First-principles data

## Li2PdS2 in Immm
r2SCAN+rVV10 results
calculated energy gap: 0.86 eV

## RbCdSb in P63/mmc
hybrid DFT (HSE06) results
calculated energy gap: 0.67 eV

## BaAsO2I in Ama2
DD-r2SCANH with spin-orbit coupling results
calculated energy gap: 4.55 eV

## Tl$_{5}$Se$_{2}$I in I4/mcm, no. 140, start: r²SCAN
GW (G0W0@r2SCAN) results
calculated energy gap: 1.29 eV

## Lu$_{2}$Ag$_{2}$CdSe$_{5}$ (lutetium silver cadmium selenide) in C2/m, no. 12
hybrid DFT (HSE06) results
calculated energy gap: 1.37 eV

## GeSF$_{2}$ in Cmc2$_{1}$, no. 36
hybrid DFT (HSE06) results
calculated energy gap: 4.78 eV

## chalcopyrite LiGaTe$_{2}$
PBE0 results
calculated energy gap: 3.18 eV
experiment: band gap 2.31 eV (chalcopyrite)

## Cs$_{2}$(CN)(N$_{3}$) in Pnma, no. 62
hybrid DFT (HSE06) results
calculated energy gap: 5.64 eV

## Na$_{2}$CaSiO$_{4}$ in P2$_{1}$3, no. 198
hybrid DFT (HSE06) results
calculated energy gap: 5.11 eV

## Sr3(BO3)2 in R-3c
DD-r2SCANH with spin-orbit coupling results
calculated energy gap: 8.15 eV

## K3TaSe2S2 in Fmm2
r2SCAN+rVV10 results
calculated energy gap: 2.57 eV

## Na$_{2}$MgSnTe$_{4}$ (sodium magnesium tin telluride) in I$\bar{4}$2m, no. 121
hybrid DFT (HSE06) results
calculated energy gap: 1.48 eV